We ran r2SCAN-D4//ωB97X-D3(BJ) on the dissociative attachment process e + TaOBr2 → O⁻ + TaBr2 in the gas phase (remark: not checked against measurements; a ground state's spin is unsure) and found that its 0 K thermochemical threshold energy is 6.77 eV.

When tellurium on a molybdenum site at a coherent twin boundary (CTB) on (112) in cubic Mo (Im-3m, #229) is calculated with PBEsol on r2SCAN geometries (remark: not checked against measurements), the ΔE_seg (site adjacent to the fault plane, nearest position, negative = segregation favored) is -0.339 eV and the E_seg at the most stable site near the fault, negative for binding is -0.363 eV.

When gaseous ZnF(OH) is calculated with PBE0-D3(BJ), the dipole moment of the molecule, μ is 1.91 D, the ε_HOMO is -8.88 eV, the computed H-L gap is 7.34 eV, the zero-point energy (ZPE) is 38.8 kJ/mol, the entropy at 298 K and standard pressure is 276 J/(mol K) and the strongest infrared absorption peak, harmonic wavenumber is 778 cm^-1.

We ran r2SCAN+rVV10 on t-phase Hf0.5Zr0.5O2 (P42/nmc) with 6.25% Al (cation-site basis) and 1.56% compensating O vacancies (O-site basis) (in-plane cell vectors of the polar phase's (111) plane scaled by +2% biaxial strain, own orientation of lowest energy, one special quasi-random Hf15Zr15Al2O63 cell) (remark: the tetragonal cell is distorted, and is tetragonal only on average) and found that its effective coordination number of aluminum is 4.3, its mean Al bond length is 1.845 Å, its effective coordination number of hafnium is 6.0, its mean Hf bond length is 2.100 Å, its effective coordination number of zirconium is 6.7 and its mean Zr bond length is 2.157 Å.

We ran transition-state theory on optB88-vdW//r2SCAN+rVV10 on the reaction O-H* + Hf(NMe2)4 → O-Hf(NMe2)3* + HNMe2 (Hf(NMe2)4 = tetrakis(dimethylamido)hafnium) at a full inhibitor layer of acetylacetone (enol) (bound by Hacac + OH* → C5H7O2* + H2O; 3.6 per nm²) on amorphous Al2O3 with 7.2 OH per nm² (1.11 nm² cell, gas at 10 Pa) (remark: not checked against measurements; from a constrained structure, not a true saddle; one patch of a glass that a learned potential made; the slab has a lower form; with estimated vibrations) and found that its activation energy for reaction out of the adsorbed state from the Arrhenius equation at 250 °C is 1.77 eV, its log10 of the rate constant from the adsorbed state in s⁻¹ at 250 °C is -4.0 and its base-10 logarithm of the reactive sticking coefficient, 250 °C is -18.4.

When cubic LiPtGa2 (Fm-3m, #225) (r2SCAN-relaxed structure) is calculated with LAK + Boltzmann transport with a constant mean free path (remark: the same calculation in r2SCAN missed its lab check), the ordinary R_H at 295 K (low-field limit, negative if electron-like) is 2.08 ×10⁻¹⁰ m³/C.

When a C dopant on a N site in AlN (net magnetization 2 μB (q = +1), 1 μB (q = 0)) is calculated with DFT (r2SCAN) (remark: such barriers missed their lab check, and real ones can be far lower), the classical activation energy for hole capture at charge 0, from the CC diagram is 0.05 eV.

We ran HISS on a C interstitial in m-HfO2 (net magnetization 0 μB (q = 0), 1 μB (q = -1), metastable geometry for q = -1) (remark: a lower electronic state was found; one charge is never the lowest (negative U); such values missed their lab check) and found that its energy released on relaxing charge state 0 from the equilibrium geometry of charge state -1 to its own is 2.04 eV, its Huang–Rhys factor in charge state 0, starting from the geometry of charge state -1 is 61, its effective phonon energy at charge 0, 0/-1 configuration coordinate is 31 meV, its energy released on relaxing charge state -1 from the equilibrium geometry of charge state 0 to its own is 1.84 eV, its Huang–Rhys factor in charge state -1, starting from the geometry of charge state 0 is 59 and its effective phonon energy at charge -1, 0/-1 configuration coordinate is 28 meV.

When an In atom (bonded to 5 O at 2.06 to 2.24 Å) in low-density amorphous InGaZnO4 (5.24 g/cm³) (sample 7, generated by quenching, no defect introduced) is calculated with DFT (r2SCAN) (remark: such values missed their lab check, which had only other elements; a learned potential made the glass), the ¹¹⁵In quadrupole coupling C_Q (eQV_zz/h) is 236 MHz and the electric-field-gradient (EFG) asymmetry η is 0.62.

When a N dopant on a P site in cubic AlP is calculated with DD-RSH-CAM, the shortest N–Al separation, defect charge 0 is 2.03 Å and the distance of the N atom from the lattice site, charge 0 is 0.00 Å.

We ran ωB97M-V//ωB97X-D3(BJ) on the gas-phase dissociation TiCl(OMe)2⁻ → Ti(OMe)2 + Cl⁻ (remark: not checked against measurements; a ground state's spin is unsure) and found that its dissociation energy D_0 is 1.93 eV.

When rock-salt AlN co-doped with 4.17 at.% Zn and 4.17 at.% Zr (cation basis) (fully relaxed Al44Zn2Zr2N48 supercell, one special quasi-random structure) is calculated with r2SCAN+rVV10, the effective coordination number of aluminum is 5.9, the mean Al bond length is 2.028 Å, the effective coordination number of zirconium is 6.0, the mean Zr bond length is 2.136 Å, the effective coordination number of zinc is 5.9 and the mean Zn bond length is 2.137 Å.

When W_3 cluster on Si(110):H with each top-layer Si atom bonded to one H (putative global minimum, including any reaction with the surface) is calculated with r2SCAN+rVV10 (remark: this method missed its lab check; it reacts with the surface, and a lower structure may well be missing), the energy per atom to break the cluster up completely into isolated adatoms on the surface is 0.75 eV, the E_f/atom, referenced to the bulk metal is 2.79 eV and the average binding energy per atom of the supported cluster, free-atom reference (positive = bound) is 5.56 eV.

When Sb in place of one Nb atom 4.6 Å below the Nb(110) surface is calculated with BEEF-vdW on rescaled rev-vdW-DF2 geometries (remark: the same calculation in rev-vdW-DF2 missed its lab check on pure metals), the Sb-on-Nb defect formation energy E_f (chemical potentials: gas-phase SbH3 − 3/2 H2 for Sb, elemental solid for Nb) is -2.13 eV.

We ran hybrid DFT (HSE06) on an Al atom (bonded to 3 O at 1.76 to 1.78 Å and 1 N at 1.82 Å; bonded to the added N; 0.5 Å into the amorphous Al2O3 from the interface) at an O vacancy with added NH (charge 0; 1.2 Å into the amorphous InGaZnO4 from the interface) in a stack of a-Al2O3/a-InGaZnO4 stack (remark: one small model of the interface) and found that its aluminum partial atomic charge (IAO scheme, ground state) is 1.27 e.

When B4-type AlN with 25% of its cation sites occupied by Y, columnar dopant ordering along the c axis (fully relaxed Al36Y12N48 supercell, single-domain) is calculated with DFT-PBEsol (remark: the same calculation in r2SCAN+rVV10 missed its lab check), the piezoelectric coefficient d33 is 11.4 pm/V, the piezoelectric coefficient d31 is -4.8 pm/V, the piezoelectric coefficient d15 is -5.2 pm/V and the d33,f with in-plane substrate clamping, along c is 7.47 pm/V.

We ran RPBE on rescaled r2SCAN geometries on H diffusing interstitially in tetragonal TiAl3 (I4/mmm, #139) (remark: not checked against measurements) and found that its energy barrier to diffusion parallel to the (001) plane uncorrected for zero-point vibrations is 0.42 eV and its migration energy E_m within the (001) plane including r2SCAN ZPE is 0.43 eV.

We ran ωB97X-D3(BJ) on gaseous SiMe2F⁺ (singlet, cation of: fluorodimethylsilicon) and found that its q_Hirshfeld(Si) is 0.82 e, its q_Hirshfeld per Me ligand is 0.15 e and its q_Hirshfeld(F) is -0.11 e.

When the reaction O-H* + Ru(EtCp)2 → O-Ru(EtCp)* + EtCpH (Ru(EtCp)2 = bis(ethylcyclopentadienyl)ruthenium) on OH- and NH-terminated β-Si3N4(0001) (6.0 OH/nm², 6.0 NH/nm²) (1.50 nm² supercell) is calculated with rev-vdW-DF2//r2SCAN+rVV10 (remark: r2SCAN+rVV10 missed its lab check on barriers; the slab has a lower form), the activation energy from the adsorbed state is 1.62 eV and the E_TS relative to the separated reactants is 0.85 eV.

When Cl migration by the interstitial mechanism in C (Fd-3m) (path: the lowest for long-range travel, charge +1) is calculated with hybrid DFT (HSE06) (remark: the same calculation in r2SCAN missed its lab check), the lowest principal value of the elastic dipole difference, saddle point minus orientation-averaged ground state (positive = expansive) is -25.1 eV, the intermediate principal value of the saddle-point elastic dipole tensor relative to the orientation-averaged ground state (positive = expansive) is -3.0 eV and the largest principal value of the saddle-point elastic dipole tensor relative to the orientationally averaged ground-state dipole tensor (positive for lattice expansion) is 27.9 eV.

When perovskite SrTiO3 with 6 Hf for Ti in 8 formula units (one quasi-random cell, stress-free, space group P21) is calculated with r2SCAN+rVV10 (remark: not checked against measurements), the maximum O displacement from the ideal position is 0.52 Å.

When an O vacancy in the interfacial region of orthorhombic Hf0.5Zr0.5O2(100) on amorphous SiO2 (0.3 Å into the orthorhombic Hf0.5Zr0.5O2 from interface 1, total charge 0, reaction: the O vacancy + H2 → 2 H on its cations) is calculated with DFT (r2SCAN) (remark: one path at one site in one model; the bonds that change differ from those named; not checked against measurements), the E_a,rev is 1.72 eV.

When an isolated Au atom on Ru(0001) precovered with 1 ML of fcc-site H (before reaction with the surface) is calculated with r2SCAN+rVV10 (remark: this method missed its lab check; rests on an intact structure that is metastable against reacting with the surface), the E_bind vs. free atom (> 0 if bound) is 2.22 eV.

When an O atom (bonded to 1 Ga and 2 Zn; 3.18 Å from the defect) at an O vacancy (charge 0; the missing O was bonded to 1 Ga and 3 Zn; nearest metals Zn at 1.3 Å, Zn at 1.6 Å, Zn at 1.8 Å, Ga at 2.3 Å and Zn at 3.3 Å) in amorphous Ga-Zn oxide (Ga:Zn = 1:5) is calculated with LAK on r2SCAN geometries (remark: such values missed their lab check; a learned potential made the glass), the ¹⁷O quadrupole coupling C_Q (eQV_zz/h) is 5.14 MHz.

When polar Pca2₁ orthorhombic Hf0.5Zr0.5O2 (+3% biaxially strained (111) film, disorder represented by a single Hf16Zr16O64 SQS, concerted polarization flip via Pbcm as the oxygens pass between cations from one side of their plane to the other) is calculated with DFT (r2SCAN) (remark: the same calculation in r2SCAN+rVV10 missed its lab check; real films switch at far lower fields), the intrinsic coercive field from the maximum slope of the switching path, forward is 16.9 MV/cm and the intrinsic coercive field from the maximum slope of the switching path, backward is 17.0 MV/cm.

We ran scalar-relativistic MP2 on an isolated neutral Be–Kr atom pair (for the lowest-energy unrestricted determinant found) (remark: unlike r2SCAN's) and found that its net unpaired electron count at an internuclear distance of 0.1 Å is 0.00, its net unpaired electron count at an internuclear distance of 0.4 Å is 0.00, its net unpaired electron count at an internuclear distance of 0.45 Å is 0.00, its net unpaired electron count at an internuclear distance of 0.5 Å is 0.00 and its net unpaired electron count at an internuclear distance of 0.6 Å is 0.00.

We ran rev-vdW-DF2//r2SCAN+rVV10 on the reaction Hf* + 4 F* + Hacac(g) → HfF3(acac)(g) + HF(g) at the added Hf atom (originally bonded to 6 F) on HfF4(100) with a single HfF4 unit added (1.52 nm² surface cell) (remark: r2SCAN+rVV10 missed its lab check on which materials etch) and found that its overall ΔE per removed atom is 1.21 eV.

When a neutral As atom on Ge's site in Ge(001)-(2×1):Cl (1.28 nm² surface cell) is calculated with rev-vdW-DF2//r2SCAN+rVV10 (remark: r2SCAN+rVV10 missed its lab check), the layer-9-to-layer-6 segregation energy, negative values favour segregation is -0.09 eV and the segregation energy from the ninth atomic layer to the top atomic layer, with that site's Cl gone to the gas as ½ Cl2 (negative if favourable) is 0.53 eV.

When Sb on In's site beside a vacancy of Se in free-standing monolayer InSe is calculated with r2SCAN+rVV10 + SOC (remark: such values missed their lab check), the acceptor ionization energy (-/0) is 1.43 eV, the (-/0) thermodynamic transition level below the conduction band edge is 0.62 eV, the vacuum-referenced (0/-1) charge transition level is -4.81 eV, the (2-/-) thermodynamic transition level above the valence band edge is 2.16 eV, the (2-/-) thermodynamic transition level below the conduction band edge is -0.12 eV and the vacuum-referenced (-1/-2) charge transition level is -4.08 eV.

When an O atom (bonded to 4 Zn; 2.58 Å from the defect) at an O vacancy holding one H (charge +1; as H on metal; the missing O was bonded to 1 In and 3 Zn; nearest metals Zn at 1.9 Å, In at 2.1 Å, Zn at 2.3 Å, Zn at 2.8 Å and Zn at 3.2 Å) in amorphous In-Zn oxide (In:Zn = 1:3) is calculated with LAK on r2SCAN geometries (remark: such values missed their lab check; a learned potential made the glass), the ¹⁷O quadrupole coupling C_Q (eQV_zz/h) is -1.89 MHz.

We ran r2SCAN+rVV10 on wz-AlN with a cation-site Cr concentration of 8.33% (fully relaxed Al44Cr4N48 supercell, one special quasi-random structure) and found that its density is 3.414 g/cm3.

We ran RPBE//rev-vdW-DF2 on the reaction 3 Ir(EtCp)(cod)(g) + 5 SiH3CH3(g) → Ir3Si5(s) + 3 cyclo[C(CHCH3)CHCHCHCH](g) + 3 CHCCCH(g) + 17/2 C2H2(g) + 23 H2(g) (cod: 1,5-cyclooctadiene) (remark: this method missed its lab check, putting depositions too far uphill) and found that its ΔE_el for the reaction is 33.20 eV, its Gibbs free energy of reaction at 200 °C and 1 bar partial pressure of each gas is 8.44 eV, its Gibbs free energy of reaction at 300 °C and 1 bar partial pressure of each gas is 4.22 eV and its Gibbs free energy of reaction at 400 °C and 1 bar partial pressure of each gas is -0.06 eV.